hydroxylated monoclinic HfO2(-111) slab with a terminal OH density of 2.3 nm⁻² and a bridging OH density of 2.3 nm⁻², reaction BuSH → SBu* + H* (by S-H scission; BuSH = butanethiol), 1.31 nm² cell; r2SCAN+rVV10 (remark: not checked against measurements); final-state energy with products adsorbed, relative to reactants at infinite separation: -1.22 eV